We ran DLPNO-CCSD(T)/CBS//B3LYP-D4 plus ωB97M-V/SMD solvation on the aqueous cleavage of the Si-C bond of Si(OH)3-C2H5 (a cluster model of a low-k film, as made or after a plasma) by HF (3 further explicit waters, etchant at 1 mol/L, an alternative to the lowest path found, dissociative path) (remark: this method missed its lab check; a structure keeps a stray imaginary mode) and found that its Gibbs energy barrier at 25 °C (largest rise from the reactants or any minimum reached first) is 183.1 kJ/mol.
We ran PBE0-D3(BJ) on gaseous [ZnH(SH)]2 and found that its dipole moment is 0.27 D, its HOMO energy is -7.71 eV, its calculated HOMO-LUMO gap is 6.41 eV, its zero-point energy is 84.4 kJ/mol, its standard entropy at 298 K is 375 J/(mol K) and its harmonic wavenumber of the strongest infrared band is 1932 cm-1.
When H adatom on Ru(0001) precovered with 11.8 Si atoms per nm² (supercell area of 1.02 nm²) is calculated with rev-vdW-DF2 (remark: this method missed its lab check on clean surfaces; the surface itself rearranges; the layer rearranges into a lower form than its reference), the formation energy (against H2(g)) is -0.72 eV and the change in adsorption energy from the clean surface (positive if weaker) is -0.10 eV.
When the step NH* + O* → OH* + N* on the (110) facet of Mo is calculated with rev-vdW-DF2 (remark: this method missed its lab check), the activation barrier from the separately adsorbed reactants is 1.59 eV.